Calculated properties

(10-11)-oriented rhombohedral GeSb2Te4 surface (space group R-3m), 11.3 Å thick by DFT-PBEsol -> surface energy 0.4 J/m²
(100)-oriented orthorhombic GeSiW surface (space group Cmmm), 9.2 Å thick by revPBE (remark: doubtful: it includes the strain energy of another functional's geometry) -> surface energy 1.7 J/m²
(11-20)-oriented trigonal Al3AsP2 surface (space group P3m1), 9.9 Å thick by RPBE+D3 (remark: doubtful: it includes the strain energy of another functional's geometry) -> surface energy 1.0 J/m²
(001)-oriented orthorhombic Al2Cu surface (space group Immm), 12.4 Å thick by DFT-PBE (remark: doubtful: it includes the strain energy of another functional's geometry) -> surface energy 1.0 J/m²
(010)-oriented monoclinic C3GeSi3Sn surface (space group Cm), 3.4 Å thick by PET-MAD-S 1.6 (machine-learned potential) -> surface energy 1.6 J/m²
(111)-oriented Cu3Au-type MnNi3 surface, 4.0 Å thick by PET-OMat-S (machine-learned potential) -> surface energy 2.0 J/m²
(11-20)-oriented WC-type MoP surface, 14.6 Å thick by PET-OMAD-S (machine-learned potential) -> surface energy 2.5 J/m²
(110)-oriented B2 HfRu surface (space group Pm-3m), 6.8 Å thick by PET-MAD-S 1.6 (machine-learned potential) -> surface energy 2.7 J/m²
NiCuAl (space group P3m1), (11-20) surface, 8.0 Å film by DFT-PBE (remark: doubtful: it includes the strain energy of another functional's geometry) -> surface energy 1.6 J/m²
(10-10)-oriented trigonal MoN2Ti surface (space group P-3m1), 7.3 Å thick by DFT-PBE (remark: doubtful: it includes the strain energy of another functional's geometry) -> surface energy 2.0 J/m²
(11-20)-oriented trigonal Al2As3In surface (space group P3m1), 6.2 Å thick by DFT-r2SCAN -> surface energy 0.8 J/m²
(100)-oriented orthorhombic O4SiTi surface (space group Cmmm), 6.3 Å thick by SevenNet-l3i5 (machine-learned potential) -> surface energy 0.4 J/m²
(010)-oriented orthorhombic InN5Sc3Y surface (space group Imm2), 4.6 Å thick by DFT-PBEsol -> surface energy 1.1 J/m²
(11-20)-oriented wurtzite CdS surface, 8.4 Å thick by DFT-PBE -> surface energy 0.3 J/m²
(010)-oriented monoclinic N2OTi2 surface (space group Cc), 7.7 Å thick by MACE-MPA-0 (machine-learned potential) -> surface energy 1.3 J/m²
(11-20)-oriented Bi-I surface, 4.6 Å thick by DFT-PBE -> surface energy 0.2 J/m² [expt.: Bi (phase not stated): mean surface energy = 0.55 J/m² (523 K, approximate value)]
(010)-oriented monoclinic Al3Cu surface (space group C2/m), 7.0 Å thick by DFT-PBEsol -> surface energy 1.2 J/m²
(111)-oriented cubic AlZr3 surface (space group Pm-3m), 7.6 Å thick by PET-OMAD-S (machine-learned potential) -> surface energy 1.7 J/m²
(110)-oriented tetragonal Al2CoRh surface (space group P4/mmm), 8.3 Å thick by WC (remark: doubtful: it includes the strain energy of another functional's geometry) -> surface energy 2.2 J/m²
(100)-oriented tetragonal MnNaP surface (space group P4/nmm), 7.5 Å thick by PET-OMat-S (machine-learned potential) -> surface energy 0.9 J/m²
(100)-oriented orthorhombic GeSc2SeTe3 surface (space group Imm2), 14.5 Å thick by DFT (LDA) (remark: doubtful: it includes the strain energy of another functional's geometry) -> surface energy 0.3 J/m²
(100)-oriented tetragonal Mg2N4SiSn surface (space group I-4), 7.1 Å thick by SevenNet-0 (machine-learned potential) -> surface energy 2.5 J/m²
In2Ga2PAs3 (space group R3m), (11-20) surface, 10.2 Å film by PET-MAD-S 1.6 (machine-learned potential) -> surface energy 0.6 J/m²
MoCo2B4 (space group Immm), (001) surface, 6.2 Å film by DFT (LDA) -> surface energy 2.9 J/m²